First-principles data

DFT (PBEsol) gives ordered ScAl0.5Ga0.5 (P4/mmm) a mean ρ0 × λ over crystal directions of 19.40 10⁻¹⁶ Ω m², a ρλ figure of merit for basal-plane transport of 19.41 10⁻¹⁶ Ω m², a c-axis resistivity scaling figure of merit (ρ0λ) of 19.39 10⁻¹⁶ Ω m², a VRH Poisson's ratio of 0.295, a polycrystalline longitudinal sound velocity of 5.625 km/s and a transverse wave speed cT in a polycrystalline solid of 3.032 km/s.

DFT (PBEsol) predicts that SrCa3Ag (Pm-3m) has a mean ρ0 × λ over crystal directions of 27.42 10⁻¹⁶ Ω m², a VRH Poisson's ratio of 0.287, a polycrystalline longitudinal sound velocity of 3.700 km/s, a transverse wave speed cT in a polycrystalline solid of 2.023 km/s and a θD^el of 197.1 K.

DFT (PBEsol) gives ZnScIrPt (F-43m) a mean ρ0 × λ over crystal directions of 23.42 10⁻¹⁶ Ω m².

DFT (PBEsol) gives MgScCu2 (P4/mmm) a mean ρ0 × λ over crystal directions of 9.220 10⁻¹⁶ Ω m², a ρλ figure of merit for basal-plane transport of 10.17 10⁻¹⁶ Ω m², a c-axis resistivity scaling figure of merit (ρ0λ) of 7.769 10⁻¹⁶ Ω m², a VRH Poisson's ratio of 0.288, a polycrystalline longitudinal sound velocity of 5.105 km/s and a transverse wave speed cT in a polycrystalline solid of 2.788 km/s.

DFT (PBEsol) gives SrIrGe2 (R-3m) a mean ρ0 × λ over crystal directions of 16.17 10⁻¹⁶ Ω m², a ρλ figure of merit for basal-plane transport of 12.35 10⁻¹⁶ Ω m², a c-axis resistivity scaling figure of merit (ρ0λ) of 42.39 10⁻¹⁶ Ω m², a VRH Poisson's ratio of 0.327, a polycrystalline longitudinal sound velocity of 3.901 km/s and a transverse wave speed cT in a polycrystalline solid of 1.979 km/s.

DFT (PBEsol) predicts that ZnCd2 (Fm-3m) has a mean ρ0 × λ over crystal directions of 8.756 10⁻¹⁶ Ω m², a VRH Poisson's ratio of 0.369, a polycrystalline longitudinal sound velocity of 3.217 km/s, a transverse wave speed cT in a polycrystalline solid of 1.466 km/s and a θD^el of 178.8 K.

DFT (PBEsol) gives SrLaYAg (P4mm) a mean ρ0 × λ over crystal directions of 20.63 10⁻¹⁶ Ω m², a ρλ figure of merit for basal-plane transport of 19.61 10⁻¹⁶ Ω m², a c-axis resistivity scaling figure of merit (ρ0λ) of 23.02 10⁻¹⁶ Ω m², a VRH Poisson's ratio of 0.273, a polycrystalline longitudinal sound velocity of 3.103 km/s and a transverse wave speed cT in a polycrystalline solid of 1.733 km/s.

DFT (PBEsol) predicts that Mo2AuC (R3m) has a mean ρ0 × λ over crystal directions of 9.330 10⁻¹⁶ Ω m², a ρλ figure of merit for basal-plane transport of 8.379 10⁻¹⁶ Ω m², a c-axis resistivity scaling figure of merit (ρ0λ) of 12.07 10⁻¹⁶ Ω m², a VRH Poisson's ratio of 0.345, a polycrystalline longitudinal sound velocity of 5.254 km/s and a transverse wave speed cT in a polycrystalline solid of 2.555 km/s.

DFT (PBEsol) gives ZrHf2Ru (P4mm) a mean ρ0 × λ over crystal directions of 9.643 10⁻¹⁶ Ω m², a ρλ figure of merit for basal-plane transport of 8.482 10⁻¹⁶ Ω m², a c-axis resistivity scaling figure of merit (ρ0λ) of 13.28 10⁻¹⁶ Ω m², a VRH Poisson's ratio of 0.292, a polycrystalline longitudinal sound velocity of 4.362 km/s and a transverse wave speed cT in a polycrystalline solid of 2.362 km/s.

DFT (PBEsol) gives SrPtAuIn (R3m) a mean ρ0 × λ over crystal directions of 13.42 10⁻¹⁶ Ω m², a ρλ figure of merit for basal-plane transport of 10.60 10⁻¹⁶ Ω m², a c-axis resistivity scaling figure of merit (ρ0λ) of 28.69 10⁻¹⁶ Ω m², a VRH Poisson's ratio of 0.308, a polycrystalline longitudinal sound velocity of 3.066 km/s and a transverse wave speed cT in a polycrystalline solid of 1.614 km/s.

DFT (PBEsol) predicts that Pt2CuIn (I4/mmm) has a mean ρ0 × λ over crystal directions of 10.34 10⁻¹⁶ Ω m², a ρλ figure of merit for basal-plane transport of 12.37 10⁻¹⁶ Ω m², a c-axis resistivity scaling figure of merit (ρ0λ) of 7.780 10⁻¹⁶ Ω m², a VRH Poisson's ratio of 0.358, a polycrystalline longitudinal sound velocity of 4.253 km/s and a transverse wave speed cT in a polycrystalline solid of 2.001 km/s.

DFT (PBEsol) gives W2CuNi (P4/mmm) a mean ρ0 × λ over crystal directions of 7.474 10⁻¹⁶ Ω m², a ρλ figure of merit for basal-plane transport of 6.925 10⁻¹⁶ Ω m², a c-axis resistivity scaling figure of merit (ρ0λ) of 8.880 10⁻¹⁶ Ω m² and a VRH Poisson's ratio of 0.362.